* BaCo2GaAs (Cmme), 2 + 2 superlattice: GGA-PBEsol As–neighbour distance averaged over the 4 closest atoms 2.290 Å
* ZnSiSbAs (C2), 3 + 3 superlattice: HSE As–neighbour distance averaged over the 4 closest atoms 2.449 Å, Sb–neighbour distance averaged over the 4 closest atoms 2.586 Å